Simulation summary

HSE06-D3(BJ)//r2SCAN+rVV10 predicts that the etch step (*Si)GeH2F + H(g) → *Si• + GeH3F(g) (H• breaking the last Ge-Si back bond, from the Ge side) on Si(111), with one H on each top Si atom (1.15 nm² cell) (remark: its k-points omit Γ, so the gap may be too wide) has a calculated E_g of the thin slab before reaction, surface states included of 1.85 eV, a vacuum-aligned HOMO level of the starting slab of -5.49 eV, a pre-reaction lowest unoccupied energy level of the slab with respect to vacuum of -3.63 eV, a calculated electronic gap of the thin product slab (surface states included, no gas-phase products present) of 1.51 eV, a slab HOMO energy vs. vacuum after reaction, with any gas-phase product removed of -5.30 eV and a position of the slab's lowest empty electronic level after the step and loss of any gaseous product (vacuum level set to zero) of -3.79 eV.